First-principles data

* TlHf2S4 [Pnma]: r²SCAN density ρ 7.45 g cm⁻³, energy above the convex hull of competing phases 67 meV atom⁻¹, energy of cohesion 5.29 eV atom⁻¹, density of states at the Fermi level 0.41 per eV per atom
* magnesium germanium diphosphide [Pna21]: r²SCAN formation energy per atom -0.40 eV atom⁻¹